rhombohedral TlF (R-3c, No. 167)
functional: optB86b-vdW
heat of formation: -1.73 eV per atom
experiment: TlF (rhomb, Pbcm): formation enthalpy -325.5 kJ/mol (298 K)

orthorhombic Ni2OF3 (Amm2, No. 38)
functional: HSE06
mean atomic volume: 11.1 Å^3/atom

triclinic CeP5O14
functional: r2SCAN
ρ: 3.14 g/cm³
decomposition energy (negative if stable): 7 meV/atom
E_coh per atom: 5.55 eV per atom
experiment: CeP5O14 (P21/c): density 3.5 g/cm³

tetragonal Li2Mg (I4/mmm, No. 139)
functional: r2SCAN
net spin moment: 0.00 μB per atom

orthorhombic AlPO4 (Amm2, No. 38)
functional: PBE
computed energy band gap: 3.27 eV
experiment: AlPO4 (phase not stated): optical gap 8.1 eV

orthorhombic Sc3RuC4 (Immm, No. 71)
functional: PBE
heat of formation: -0.47 eV per atom

rhombohedral KTlAl2O4 (R3, No. 146)
functional: r2SCAN
computed Eg (direct): 4.48 eV

rhombohedral CaBi2Se2S2 (R-3m, No. 166)
functional: r2SCAN
mean atomic volume: 27.6 Å^3/atom

trigonal InTe2 (P-3m1, No. 164)
functional: r2SCAN+rVV10
net spin moment: 0.00 μB per atom

trigonal KMnSbCl6 (P312, No. 149)
functional: r2SCAN
heat of formation: -1.50 eV per atom

rhombohedral CaCO3 (R32, No. 155)
functional: HSE06
computed Eg (direct): 7.44 eV

orthorhombic SrCdSb2 (Imm2, No. 44)
functional: r2SCAN+rVV10
heat of formation: -0.70 eV per atom

Sn2SiO6 (P42/mnm)
functional: PBE
heat of formation: -1.87 eV per atom

monoclinic Cu2MnFeS4 (Pm, No. 6)
functional: r2SCAN
ρ: 4.10 g/cm³
decomposition energy (negative if stable): 34 meV/atom
E_coh per atom: 4.03 eV per atom
Fermi-level density of states: 0.46 per eV per atom

trigonal PbBi2O6 (P-31m, No. 162)
functional: r2SCAN
mean atomic volume: 16.0 Å^3/atom

YNiCuSi2 (I-4m2)
functional: r2SCAN
mean atomic volume: 15.2 Å^3/atom